Calculated properties

1. Pt7Al8 (space group R-3): the learned potential PET-MAD, at its own relaxed structure and not DFT's MLIP-relaxed volume 16.24 Å³/atom, ML-potential energy of formation for structures optimised with the same potential -0.976 eV atom⁻¹, MLIP energy above competing phases (MLIP-relaxed structures) 120 meV/atom
2. Y6Co2B (space group Immm): PBEsol V/N 22.0 Å³/atom
3. KRuAs (space group P4/nmm): r²SCAN crystallographic density Dx 4.00 g/cm³, energy above the convex hull of competing phases -23 meV/atom, atomisation energy per atom 3.81 eV atom⁻¹, density of states at the Fermi level 0.42 per eV per atom
4. FeVMoO7 (space group P-1): r²SCAN+U formation enthalpy -1.94 eV atom⁻¹
5. TlCuThSe3 (space group Cmcm): the Bethe-Salpeter equation (on r²SCAN's bands) BSE-calculated electron–hole binding energy of the lowest-lying spin-singlet exciton 0.246 eV, E(S1) − E(T1) 30.2 meV
6. MnFeO3 (space group R-3): r²SCAN+U crystallographic density Dx 5.21 g/cm³, energy above the convex hull of competing phases 61 meV/atom, density of states at the Fermi level 0.35 per eV per atom [expt.: MnFeO3 (bixbyite, Ia-3): density 4.945 g/cm³]
7. TmMg3 (space group Pm-3m): PBE (remark: 4f levels left out) calculated bandgap 0.00 eV
8. La2MgReO6 (space group P21/c): r²SCAN total magnetic moment per atom 0.00 μB/atom
9. Cs4Na2TlP3 (space group Fmm2): r²SCAN formation enthalpy -0.38 eV atom⁻¹
10. W4MnB5 (space group Cmcm): r²SCAN crystallographic density Dx 13.95 g/cm³, energy above the convex hull of competing phases 17 meV/atom, atomisation energy per atom 6.99 eV atom⁻¹, density of states at the Fermi level 0.33 per eV per atom
11. LiAgPdI6 (space group C2/c): r²SCAN+rVV10 V/N 31.8 Å³/atom
12. Ti4Ni2Be3 (space group I4mm): the learned potential PET-OMATPES, at its own relaxed structure and not DFT's MLIP-relaxed volume 12.44 Å³/atom, ML-potential energy of formation for structures optimised with the same potential -0.225 eV atom⁻¹, MLIP energy above competing phases (MLIP-relaxed structures) 104 meV/atom
13. FeAu3Zn2 (space group P-3m1): PBE V/N 15.9 Å³/atom
14. LaFeRuO6 (space group P21/m): r²SCAN+U V/N 12.8 Å³/atom
15. Tl2Mg3Te4 (space group Ibam): r²SCAN+rVV10 total magnetic moment per atom 0.00 μB/atom
16. suredaite (PbSnS3), start: r²SCAN: GW (G₀W₀@r²SCAN) calculated bandgap 1.78 eV [expt.: band gap 1.05 eV (orthorhombic)]